Computed values

Compound & Symmetry & Method & Result \\
\hline
Mn2Fe10CoNi & Amm2 & MACE-MPA-0 (machine-learned potential) & volume per atom 11.4 Å³/atom \\
MnFe$_{2}$Co$_{2}$ & P$\bar{1}$ & PBEsol+DMFT & largest paramagnetic-state d-shell local moment at long times 2.413 Bohr magnetons; max. instantaneous d moment 2.947 Bohr magnetons \\